1. TaNbB₂ (space group R3̄m): rSCAN calculated electronic band gap 0.00 eV
2. Cs₂HgGeCl₆ (space group Amm2), uniaxially strained by -0.75% along [001]: PET-OMAD-S (machine-learned potential) energy relative to the unstrained structure 0.115 meV atom⁻¹, σ (uniaxial, tension positive) -0.175 GPa